Simulation summary

Task: estimate the DFT-HSE06 result for SnZn₃O (space group Pm3̄m).
Answer: density of states within about 0.2 eV of the Fermi energy 0.270 states/eV per atom

Task: estimate the r²SCAN+D3(BJ) result for C20H10N4O2 (space group P-1) (at 1 GPa).
Answer: lattice parameter a 3.589 Å, cell length b 6.460 Å, lattice constant c 14.61 Å, mass density 1.674 g cm⁻³, mean nearest-neighbour (NN) spacing 1.169 Å and minimum first-shell coordination distance d_min of H 1.028 Å

Q: What does PET-OMat-S (machine-learned potential) give for GaReMoC (space group P3̄m1)?
A: The formation energy per atom is 0.1 eV atom⁻¹.

Q: What does PET-OMat-S (machine-learned potential) give for Nb₂P₃ (space group C2/m) (remark: without LO-TO splitting)?
A: The highest optical phonon frequency at Γ is 424 cm-1.